| Crystal | Space group | Theory | Result |
|---|---|---|---|
| Sc₇V₉O₂₄ | No. 1 | r²SCAN+U | bulk over shear modulus 2.32; longitudinal sound speed 8.43 km/s; transverse sound speed 4.41 km/s; mean sound speed 4.93 km/s; Debye temperature 659 K; minimum lattice thermal conductivity 1.9 W/(m K) |
| KTlSnSe₂ | No. 12 | r²SCAN+rVV10 | nearest neighbours (Sn–Se) 2.63 Å; nearest neighbours (Tl–Se) 3.00 Å; nearest neighbours (K–Se) 3.26 Å |